Computed values

Sc5Ti3N8 [R-3m]; r2SCAN meta-GGA; λ_dip (reflectance): 650 nm; reflectance at the dip: 8 %